DFT results

1. Ag$_6$TeO$_8$ [R-3], neutral silver self-interstitial, 30-atom cell: DFT-r2SCAN largest shift of a host atom 1.369 Å
2. GaPd$_2$Sc$_2$ [Immm], neutral gallium self-interstitial, 30-atom cell: DFT-r2SCAN largest shift of a host atom 2.697 Å
3. Cs$_4$Ag$_2$PBi [Amm2], neutral bismuth-on-silver antisite, 32-atom cell: DFT-r2SCAN largest shift of a host atom 0.635 Å
4. ordered Si$_{0.5}$Ge$_{0.25}$Sn$_{0.25}$ [P1], neutral interstitial copper atom, 32-atom cell: DFT-r2SCAN largest shift of a host atom 0.132 Å
5. Pd$_2$LaBaAs$_2$ [P-3m1], neutral interstitial oxygen atom, 24-atom cell: DFT-r2SCAN largest shift of a host atom 0.263 Å
6. ordered Zr$_{0.875}$Ti$_{0.125}$N [P4/mmm], neutral interstitial boron atom, 32-atom cell: DFT-r2SCAN largest shift of a host atom 1.444 Å
7. YAsTe [P4/nmm], neutral arsenic-on-tellurium antisite, 48-atom cell: DFT-r2SCAN largest shift of a host atom 0.198 Å
8. Si$_3$CGe$_2$ [Cm], neutral germanium self-interstitial, 36-atom cell: DFT-r2SCAN largest shift of a host atom 1.291 Å
9. Sn2Ge6Se7Te [Pm], neutral Te interstitial, 32-atom cell: r2SCAN+rVV10 largest shift of a host atom 1.255 Å
10. ReLi$_2$O$_3$ [R-3c], neutral lithium self-interstitial, 48-atom cell: DFT-r2SCAN (remark: doubtful) largest shift of a host atom 0.502 Å
11. Ti$_2$SbS [R3m], neutral interstitial oxygen atom, 52-atom cell: DFT-r2SCAN largest shift of a host atom 0.140 Å
12. AgAu [P-3m1], neutral interstitial helium atom, 36-atom cell: DFT-r2SCAN largest shift of a host atom 0.207 Å
13. Al$_3$CuAuNiZr$_3$ [P3], neutral interstitial boron atom, 27-atom cell: DFT-r2SCAN largest shift of a host atom 0.177 Å
14. In$_3$Ti$_2$Hf$_3$ [P6$_3$/mcm], neutral interstitial neon atom, 32-atom cell: DFT-r2SCAN largest shift of a host atom 0.310 Å
15. ordered Sr$_{0.5}$Ca$_{0.5}$HfO$_3$ [Imm2], neutral interstitial hydrogen atom, 30-atom cell: DFT-r2SCAN largest shift of a host atom 0.341 Å
16. lacroixite (NaAlPO₄F), neutral point defect Oᵢ, 48-atom host supercell: DFT-HSE06 largest shift of a host atom 0.859 Å
17. Zn$_4$Mg$_3$S$_7$ [Cm], neutral interstitial fluorine atom, 42-atom cell: DFT-r2SCAN largest shift of a host atom 0.343 Å
18. SnZn$_2$Pt$_9$ [P4/mmm], neutral interstitial carbon atom, 24-atom cell: DFT-r2SCAN largest shift of a host atom 0.227 Å
19. ordered K$_{0.5}$Na$_{0.5}$MgP [P4mm], neutral magnesium self-interstitial, 24-atom cell: DFT-r2SCAN largest shift of a host atom 1.736 Å
20. ordered Sc$_{0.5}$Ga$_{0.125}$Al$_{0.375}$N [Cm], neutral interstitial hydrogen atom, 32-atom cell: DFT-r2SCAN largest shift of a host atom 0.542 Å
21. Pt$_8$Y$_2$P [Cm], neutral platinum monovacancy (site 2 of 5), 33-atom cell: DFT-r2SCAN largest shift of a host atom 0.242 Å
22. MnLaSbO$_6$ [P312], neutral interstitial copper atom, 27-atom cell: DFT-PBEsol largest shift of a host atom 0.167 Å
23. Mg$_4$As$_3$ [I-43d], neutral magnesium self-interstitial, 56-atom cell: DFT-r2SCAN largest shift of a host atom 0.774 Å
24. InCu$_6$Si [Pmm2], neutral interstitial hydrogen atom, 32-atom cell: DFT-r2SCAN largest shift of a host atom 0.328 Å